formula; symmetry; case; theory; result; experiment
Zr₂SiN₄; P6̄m2; -; r²SCAN; "volumetric mass density 5.62 g cm⁻³; decomposition energy (negative if stable) 209 meV per atom; cohesion energy 6.45 eV atom⁻¹"; -
TiNbNi2; Pmmn; -; r²SCAN; "volumetric mass density 7.70 g cm⁻³; decomposition energy (negative if stable) 68 meV per atom; cohesion energy 5.37 eV atom⁻¹; electronic density of states at the Fermi level N(E_F) 0.62 per eV per atom"; -
Sc₃O₄; C2/c; -; r²SCAN; "volumetric mass density 3.77 g cm⁻³; decomposition energy (negative if stable) 88 meV per atom; cohesion energy 6.94 eV atom⁻¹"; -
dimagnesium silicide (Mg₂Si); Fm3̄m; -; r²SCAN; "volumetric mass density 2.00 g cm⁻³; decomposition energy (negative if stable) -85 meV per atom; cohesion energy 2.90 eV atom⁻¹"; density = 2 g/cm³ (antifluorite)
BaYNiO4; C2/m; -; r2SCAN+U; "volumetric mass density 6.19 g cm⁻³; decomposition energy (negative if stable) 20 meV per atom"; -
Pr₂Cd₃Sb₄; Cm; treated as non-magnetic; r2SCAN+rVV10; "volumetric mass density 6.64 g cm⁻³; electronic density of states at the Fermi level N(E_F) 0.088 per eV per atom"; -
Be₁₃C₅N₂; P3̄m1; -; r²SCAN; "volumetric mass density 2.42 g cm⁻³; cohesion energy 5.32 eV atom⁻¹"; -
SrIn2SnN4; P3121; -; r²SCAN; "volumetric mass density 6.26 g cm⁻³; cohesion energy 3.87 eV atom⁻¹"; -